Computed values

HISS run on V_O near the interface of orthorhombic Hf0.5Zr0.5O2 with its (100) face on amorphous SiO2, 5.7 Å into orthorhombic Hf0.5Zr0.5O2 from interface 2, site bonded to 2 Hf + 1 Zr (remark: one site in one model; a metastable level in HSE06; a nearby site is lower; a lower state of another sort isn't counted; the same calculation in HSE06 missed its lab check) finished: transition level above valence band of orthorhombic Hf0.5Zr0.5O2 (+1/0) = 4.65 eV